We ran HSE06 on r2SCAN geometries on a Zn atom (neighbours O at 1.99, 2.04, 2.04, 2.10 and 2.25 Å; nearest metal Zn at 2.83 Å; 3.84 Å from the defect) at an O vacancy (charge +1; the missing O was bonded to 1 In, 1 Ga and 2 Zn; nearest metals Zn at 1.6 Å, Ga at 1.9 Å, Zn at 2.3 Å, In at 3.0 Å and Ga at 3.2 Å) in non-crystalline InGaZnO₄ (remark: not checked against measurements; a learned potential made the glass; the structure isn't a minimum in HSE06; the isotropic part lacks core polarization; this form is never the stable one in HSE06) and found that its isotropic part of the ⁶⁷Zn hyperfine interaction is 11.0 MHz, its principal value of A(⁶⁷Zn) with the smallest magnitude is 10.6 MHz, its principal ⁶⁷Zn HFCC (middle in magnitude) is 10.8 MHz and its principal value of A(⁶⁷Zn) with the largest magnitude is 11.8 MHz.

We ran LAK on r2SCAN geometries on a Zn atom (neighbours O at 1.91, 1.94 and 1.95 Å; nearest metal Ga at 3.03 Å; 2.52 Å from the defect) at an O vacancy holding one H (charge 0; as H on metal; the missing O was bonded to 1 In and 2 Zn; nearest metals Zn at 1.8 Å, In at 2.2 Å, Zn at 2.5 Å, Zn at 2.8 Å and Zn at 3.0 Å) in a-InGaZnO (In:Ga:Zn = 1:3:6) (remark: not checked against measurements; a learned potential made the glass; it may ionize in a larger cell; the isotropic part lacks core polarization; this form is never the stable one in HSE06) and found that its isotropic part of the ⁶⁷Zn hyperfine interaction is 111 MHz, its principal value of A(⁶⁷Zn) with the smallest magnitude is 103 MHz, its principal ⁶⁷Zn HFCC (middle in magnitude) is 105 MHz and its principal value of A(⁶⁷Zn) with the largest magnitude is 124 MHz.

When a Zn atom (neighbours O at 1.87, 1.96, 2.02 and 2.05 Å; nearest metal Zn at 2.76 Å; 4.53 Å from the defect) at an O vacancy (charge +1; the missing O was bonded to 1 Ga and 3 Zn; nearest metals Zn at 1.6 Å, Zn at 1.9 Å, Zn at 2.2 Å, Ga at 3.2 Å and Zn at 3.2 Å) in amorphous GaZnO_x (Ga/Zn = 1/2) is calculated with LAK on r2SCAN geometries (remark: not checked against measurements; a learned potential made the glass; the isotropic part lacks core polarization; this form is never the stable one in HSE06), the isotropic part of the ⁶⁷Zn hyperfine interaction is 19.8 MHz, the principal value of A(⁶⁷Zn) with the smallest magnitude is 18.9 MHz, the principal ⁶⁷Zn HFCC (middle in magnitude) is 19.2 MHz and the principal value of A(⁶⁷Zn) with the largest magnitude is 21.2 MHz.

We ran r2SCAN meta-GGA on a Zn atom (neighbours O at 1.98, 2.00, 2.02 and 2.07 Å; nearest metal Zn at 2.71 Å; 1.96 Å from the defect) at an O vacancy (charge +1; the missing O was bonded to 1 In, 1 Ga and 2 Zn; nearest metals Ga at 1.9 Å, In at 2.0 Å, Zn at 2.0 Å, Zn at 2.8 Å and Zn at 2.9 Å) in a-InGaZnO (In:Ga:Zn = 5:1:6) (remark: not checked against measurements; a learned potential made the glass; it may ionize in a larger cell; the isotropic part lacks core polarization; this form is never the stable one in HSE06) and found that its isotropic part of the ⁶⁷Zn hyperfine interaction is 31.2 MHz, its principal value of A(⁶⁷Zn) with the smallest magnitude is 27.4 MHz, its principal ⁶⁷Zn HFCC (middle in magnitude) is 28.8 MHz and its principal value of A(⁶⁷Zn) with the largest magnitude is 37.3 MHz.